Calculated properties

Compound; System; Functional; Remark; Initial-state chemical shift of the O 1s binding energy from its mean in the defect-free film [eV]; Initial-state oxygen 1s core-electron binding energy minus that of the same atom without the defect [eV]
non-crystalline InGaZnO4; "O atom (bonded to 1 In and 3 Zn; to 2 In and 2 Zn without the defect; 2.50 Å from the defect) at an O vacancy holding two H (charge 0; as two H on metals; the missing O was bonded to 1 In and 2 Ga; nearest metals Ga at 2.0 Å, Ga at 2.0 Å, In at 2.4 Å, Zn at 2.9 Å and Zn at 3.0 Å)"; DFT-r2SCAN; "not checked against measurements; a learned potential made the glass; with the core hole its sign may differ"; -0.43; -0.53